DFT results

Task: estimate the r²SCAN+rVV10 result for the reaction SiH3(NiPr2) → SiH2(NiPr2)* + H* (SiH3(NiPr2) = (diisopropylamino)silane) at a full inhibitor layer of butanethiol (bound by BuSH → C4H9S* + ½ H2; 6.1 per nm²), less one molecule per cell, on bare W(110) (1.48 nm² cell) (remark: the reference layer relaxed to a lower form).
Answer: atoms-in-molecules (AIM) charge of the reacting W atom at the transition state 0.14 e, atoms-in-molecules (AIM) charge of the reacting Si atom at the transition state 1.94 e and atoms-in-molecules (AIM) charge of the reacting H atom at the transition state -0.40 e